Calculated properties

According to vdW-DF-C09, ordered CdS0.2Se0.4Te0.4 (I4mm, No. 107) has an average volume per atom of 24.1 Å^3/atom. According to GGA-PBEsol, Ba2TiPtO6 (Fm-3m, No. 225) has a ΔH_f of -2.42 eV/atom. According to PET-MAD-S 1.6+D3(BJ) (machine-learned potential), Ba2ZnP2 (Ibam) has a maximum phonon frequency at Γ (simulation cell) of 289.2 cm-1. At the r²SCAN level, VWGe (P-62m) (remark: doubtful) shows a phonon-limited in-plane resistivity ρ_ab at 300 K of 278.0 micro-ohm cm, a phonon contribution to the c-axis resistivity at 300 K of 119.3 micro-ohm cm, an electron-phonon coupling strength λ of 0.867 and a conduction-electron mean free path at 300 K of 1.356 nm. According to GGA-PBEsol, coesite (silica) (ε_biax = -1.2% in the (100) plane) has a lowest zone-center optical phonon frequency (negative if imaginary) of 71.83 cm-1, a relative permittivity ε_r (electronic contribution, averaged over directions) of 2.701 and an isotropically averaged refractive index n(λ → ∞) of 1.643. Experiment gives unstrained SiO2 (amorphous) an electronic permittivity of 2.1. Experiment gives unstrained SiO2 (coesite, C2/c) a refractive index of 1.595 (at 589 nm, mean index, natural mineral). According to r²SCAN, LuNbS4 (C2/c, No. 15) (remark: without LO-TO splitting) has a highest phonon wavenumber at q = 0 (without LO–TO splitting) of 437 cm-1. According to rev-vdW-DF2, ordered Hf0.5Zr0.5S0.75Se1.25 (P3m1, No. 156) has an average volume per atom of 23.9 Å^3/atom. At the WC level, TaRu2Si (P4/mmm, No. 123) (using the WRu2Si cell parameters) shows an average DOS within approximately ±0.2 eV of the Fermi level of 0.719 states/eV per atom and an avg. Fermi velocity v_F of 4.879 10⁵ m/s. According to r²SCAN, Ti4Fe (I4/m) (-0.8% biaxial strain in the (001) plane) has a lowest zone-center optical phonon frequency (negative if imaginary) of 81.52 cm-1. According to HSE, SrMgPdGe2 (I-4m2, No. 119) (applied [100]–[001] shear of +1.5%) has a computed energy band gap of 0.00 eV. According to HSE, TiZn2Si (P4/mmm, No. 123) has an average DOS within approximately ±0.2 eV of the Fermi level of 0.207 states/eV per atom, an avg. Fermi velocity v_F of 8.525 10⁵ m/s, a G_H of 80.74 GPa, an isotropic Young's modulus in the Voigt–Reuss–Hill (VRH) scheme of 198.9 GPa, a C11 of 236.8 GPa and a C12 of 76.76 GPa. At the HSE level, RbLi2CuS2 (I4/mmm, No. 139) shows an average volume per atom of 22.0 Å^3/atom. At the r2SCAN+rVV10 level, Ga2SeTe2 (R-3m, No. 166) (remark: doubtful: it relaxed to a cell whose proportions differ from the given one's by over 8%) shows a C33 of 32.82 GPa, a C44 of 10.21 GPa and a Poisson's ratio from the Hill-averaged bulk and shear moduli of 0.345. According to GGA-PBEsol, Nb2WSi6 (C222, No. 21) has an average volume per atom of 14.0 Å^3/atom. At the HSE level, CaMgSe2 (P4/mmm, No. 123) shows a computed smallest valence-to-conduction band gap at the same k-point of 2.281 eV. At the MS2 level, Rb (I4/mmm) shows an average DOS within approximately ±0.2 eV of the Fermi level of 0.883 states/eV per atom and an avg. Fermi velocity v_F of 7.659 10⁵ m/s.